DFT results

r²SCAN gives AlIn₅P₅As (P3m1, no. 156) (uniaxially strained by +0.8% along [11̄00]) a volume of 25 Å³ per atom.